Calculated properties

The neutral point defect Frᵢ in orthorhombic Y₂FrF₇ (Cmmm) (30-atom cell) was studied in PBEsol, where its largest shift of a host atom equals 0.984 Å. Within HSE06+BSE, orthorhombic ScGa₂YN₄ (Pmm2) is found to have a reflectance at 589 nm of 19.93 % and a refractive index at 589 nm of 2.613. The point defect P_Se (site 1 of 4) in monoclinic Sn₂TiS₂Se₄ (Cm) (1 in 12) was studied in r2SCAN+D3(BJ), where its lattice constant a equals 13.65 Å, its lattice constant b equals 3.645 Å, its lattice constant c equals 9.040 Å, its mean distance from the doped site to its 3 nearest neighbours equals 2.553 Å and its change in volume per atom equals -0.681 %. Within PBEsol, Rb3TaS2Se2 (Fmm2) is found to have a volume of 33.4 Å³ per atom. The (110) surface of Rh8Al (I4/mmm) (17.0 Å film) was studied in HSE06 (remark: doubtful: it includes the strain energy of another functional's geometry), where its surface energy equals 2.21 J/m². Within MACE-MPA-0 (machine-learned potential), cubic TaScCa₂O₆ (Fm3̄m) is found to have a volume of 13.2 Å³ per atom. The neutral point defect Al_Ga (next to 3 P and 1 Sb) in monoclinic Al₂Ga₄P₃Sb₃ (Pm) (24-atom cell, from the pure elements) was studied in SOGGA, where its formation energy equals -0.16 eV. The neutral point defect V_O (site 1 of 3) in orthorhombic MgO (Ibam) (48-atom cell) was studied in HSE06, where its theoretical widest gap near the Fermi level equals 2.628 eV and its theoretical gap between filled and empty levels equals 2.329 eV. As measured, undoped MgO (magnesia, Fm-3m) has a band gap of 7.8 eV. Be12W (I4/mmm) was studied in rVV10, where its density of states within about 0.4 eV of the Fermi level equals 0.149 states/eV per atom. Within PBEsol, a neutral Cd interstitial in CdHg5STe5 (Cm) (36-atom cell) (remark: doubtful: a label or description may not fit the structure that was computed) is found to have a theoretical gap between filled and empty levels of 0.000 eV. Within PBEsol, tetragonal Zn₂PdY₃ (P4/mmm) is found to have a formation energy of -0.54 eV per atom. A nanosheet of HgI₂ was studied in LDA, where its electron affinity equals 4.58 eV. The point defect Nb_La in rhombohedral CuLaO₃ (R3̄c) (1 in 8) was studied in PBEsol, where its density of states within about 0.4 eV of the Fermi level equals 0.298 states/eV per atom. Within HSE06, tetragonal CoZrHfSi₂(100) surface (I4̄m2) (3.8 Å film) (remark: doubtful: it includes the strain energy of another functional's geometry) is found to have a surface energy of 1.67 J/m². Within PBEsol+DMFT, Sn substituting for Nb in Heusler NbCo2Al (Fm-3m) (1 in 8) is found to have a largest lasting moment of a d shell in the paramagnet of 0.603 μB and a largest instantaneous moment of a d shell of 1.708 μB. tetragonal Zn₄Cu₄Ca(101) surface (I4/m) (15.1 Å film) was studied in HSE03, where its work function equals 4.06 eV. A (010) thin film of Zr₃Fe₂Si₄ (about 8 Å thick (on the ordered crystal's own axes), with Co for the outermost Fe) was studied in HSE06 (remark: doubtful), where its work function equals 4.30 eV. A neutral Zn-on-Cd antisite (site 3 of 6) in Cd6Zn2SSe7 (P3m1) (48-atom cell, from the pure elements) was studied in LDA (remark: doubtful: it includes the strain energy of another functional's geometry), where its formation energy equals -0.02 eV. trigonal Fe₄MoTa(101̄0) surface (P3̄m1) (4.0 Å film) was studied in PBEsol+DMFT, where its largest lasting moment of a d shell in the paramagnet equals 1.476 μB, its largest instantaneous moment of a d shell equals 2.256 μB and its mass enhancement of the quasiparticles equals 2.456. The point defect Ga_Si in tetragonal Hf₃Si₂ (P4/mbm) (1 in 12) was studied in PBEsol, where its density of states within about 0.4 eV of the Fermi level equals 0.662 states/eV per atom. Within r²SCAN, a (101) thin film of Al₂CuSc₃ (about 12 Å thick ({310} on the underlying cubic axes), with Mg for the outermost Al) is found to have a work function of 3.11 eV. Within PBEsol, the point defect Ni_Pd (next to 6 Pd and 8 Sc) in tetragonal Pd₃RhSc₄ (P4/mmm) (1 in 12) is found to have a density of states within about 0.4 eV of the Fermi level of 0.670 states/eV per atom. The point defect Bi_Si in trigonal InSiTe₃ (P3̄1m) (16.7% Bi) was studied in rVV10 (remark: doubtful), where its net spin moment of the cell equals 0.248 μB and its largest spin moment on one atom equals 0.040 μB. Within r2SCAN+SOC, tetragonal Ru₃Nb₂Y (P4/mmm) (remark: doubtful: it includes the strain energy of another functional's geometry) is found to have a formation energy of -0.35 eV per atom.